Computed values

| Crystal | System | Theory | Remark | Activation barrier relative to the start of the reaction pathway [eV] | Reverse barrier height with respect to an intermediate [eV] | Overall activation energy, largest rise from any state to a later one, with desorption included [eV] |
|---|---|---|---|---|---|---|
| Si(001)-(2×1):H surface, apart from the reacting sites | reaction Ge2H5* → GeH* + GeH4(g) (elimination from an adsorbed fragment; the group's GeH3 leaves with one of its own H atoms) at the two atoms of one dimer (Si-Ge2H5 and Si-H), lateral cell area of 2.36 nm² | RPBE//r2SCAN+rVV10 | not checked against measurements; the saddle covers only part of the step | 1.39 | 0.22 | 1.55 |